ωB97M-V//r2SCAN+rVV10 with a CCSD(T) cluster correction gives the reaction BH3(g) + H* → BH2* + H2(g) (exchange with a surface group; the two bonds swap partners) at a surface Si atom on Si(001)-(2×1)-H surface with the in-plane lattice strained +1.5% from its unstrained value (2.44 nm² simulation cell) (remark: not checked against measurements) an adsorption energy before reaction (negative if bound) of -0.62 eV, an overall reaction energy, from separated reactants to separated products of 0.08 eV, an E_rxn with the gaseous product still adsorbed, relative to the separated reactants of 0.02 eV and a desorption energy of the gas-phase product of 0.06 eV.